At the ωB97M-V//ωB97X-D3(BJ) level, the gas-phase dissociation CoCp(CO)(thf)⁺ → Co(CO)(thf)⁺ + Cp (thf: tetrahydrofuran) (remark: not checked against measurements; the double hybrid and the other functionals disagree) shows a 0 K dissociation energy of 2.77 eV.
According to ωB97M-V//ωB97X-D3(BJ), the gas-phase dissociation Sc(NEtMe)2(OH)⁺ (rearranged) → Sc(NEtMe)(OH) + NEtMe⁺ (rearranged) (remark: not checked against measurements) has a 0 K dissociation energy of 2.08 eV.
At the ωB97M-V//ωB97X-D3(BJ) level, the gas-phase dissociation Hf(OMe)4(SMe2)⁺ → Hf(OMe)3(SMe2)⁺ + OCH3 (remark: not checked against measurements) shows a 0 K dissociation energy of 1.34 eV.
According to ωB97M-V//ωB97X-D3(BJ), the gas-phase dissociation W(CO)5(PMe3)⁺ → W(CO)5 + PMe3⁺ (remark: not checked against measurements; far from the other functionals) has a 0 K dissociation energy of 2.89 eV.
According to ωB97M-V//ωB97X-D3(BJ), the gas-phase dissociation HfCl3(hmds)⁻ → HfCl3 + hmds⁻ (hmds: bis(trimethylsilyl)amido) (remark: not checked against measurements) has a 0 K dissociation energy of 3.37 eV.
At the ωB97M-V//ωB97X-D3(BJ) level, the gas-phase dissociation Ti(NMe2)2(OH)⁺ → Ti(NMe2)(OH) + NMe2⁺ (rearranged) (remark: not checked against measurements) shows a 0 K dissociation energy of 3.11 eV.
According to ωB97M-V//ωB97X-D3(BJ), the gas-phase dissociation Ti(SiMe3)(OMe)3⁻ → Ti(OMe)3⁻ + SiMe3 (remark: not checked against measurements) has a 0 K dissociation energy of 2.66 eV.
At the ωB97M-V//ωB97X-D3(BJ) level, the gas-phase dissociation AsCl2(hmds)⁻ → AsCl2 + hmds⁻ (hmds: bis(trimethylsilyl)amido) (remark: not checked against measurements) shows a 0 K dissociation energy of 2.26 eV.
At the ωB97M-V//ωB97X-D3(BJ) level, the gas-phase dissociation CoH(cod)⁻ → CoH⁻ + cod (cod: 1,5-cyclooctadiene) (remark: not checked against measurements; spin-contaminated; a ground state's spin is unsure) shows a 0 K dissociation energy of 1.42 eV.
At the ωB97M-V//ωB97X-D3(BJ) level, the gas-phase dissociation SeCl(OSiMe3)⁻ → Se(OSiMe3)⁻ + Cl (remark: not checked against measurements) shows a 0 K dissociation energy of 2.44 eV.
At the ωB97M-V//ωB97X-D3(BJ) level, the gas-phase dissociation Hf(vinyl)(NMe2)3⁻ → Hf(vinyl)(NMe2)2⁻ + NMe2 (remark: not checked against measurements; the ion is at best metastable) shows a 0 K dissociation energy of 3.73 eV.
According to ωB97M-V//ωB97X-D3(BJ), the gas-phase dissociation NiPr2⁺ (rearranged) → NiPr⁺ (rearranged) + iPr (parent molecule: diisopropylaminyl radical) (remark: not checked against measurements) has a 0 K dissociation energy of 4.86 eV.